Calculated properties

crystal & space group & method & result \\
\hline
Cd$_{3}$Sn & Pm-3m & r2SCAN+rVV10 & a-axis plasma frequency 9.49 eV; plasma frequency along the b axis 9.49 eV; c-axis plasma energy ħω_p 9.49 eV; largest principal plasma frequency 9.49 eV \\
MgHf$_{3}$S$_{6}$ & C2/m & r2SCAN+rVV10 & a-axis plasma frequency 4.51 eV; plasma frequency along the b axis 4.57 eV; c-axis plasma energy ħω_p 2.27 eV; largest principal plasma frequency 4.57 eV \\
Sb$_{2}$O$_{3}$F$_{3}$ & Amm2 & r2SCAN+rVV10 & a-axis plasma frequency 2.75 eV; plasma frequency along the b axis 2.16 eV; c-axis plasma energy ħω_p 3.63 eV; largest principal plasma frequency 3.63 eV \\
LiY$_{4}$Mg$_{3}$ & Pmmm & r2SCAN+rVV10 & a-axis plasma frequency 3.30 eV; plasma frequency along the b axis 2.87 eV; c-axis plasma energy ħω_p 3.14 eV; largest principal plasma frequency 3.30 eV \\
KHf$_{2}$Zr$_{6}$As$_{4}$Te$_{8}$ & P-3m1 & r2SCAN & a-axis plasma frequency 3.68 eV; plasma frequency along the b axis 3.68 eV; c-axis plasma energy ħω_p 0.24 eV; ratio of the second-smallest to the smallest plasma frequency 12.3 \\
TiCuSn & P6$_{3}$mc & r2SCAN+rVV10 & a-axis plasma frequency 1.37 eV; plasma frequency along the b axis 1.37 eV; c-axis plasma energy ħω_p 2.95 eV; largest principal plasma frequency 2.95 eV \\
MgGaAl$_{2}$ & P4/mmm & r2SCAN+rVV10 & a-axis plasma frequency 9.69 eV; plasma frequency along the b axis 9.69 eV; c-axis plasma energy ħω_p 9.79 eV; largest principal plasma frequency 9.79 eV \\
1T-niobium(IV) selenide & - & r2SCAN+rVV10 & a-axis plasma frequency 4.76 eV; plasma frequency along the b axis 4.76 eV; c-axis plasma energy ħω_p 2.41 eV; largest principal plasma frequency 4.76 eV \\
PtHgSb & F-43m & r2SCAN+rVV10 & a-axis plasma frequency 6.23 eV; plasma frequency along the b axis 6.23 eV; c-axis plasma energy ħω_p 6.23 eV; largest principal plasma frequency 6.23 eV \\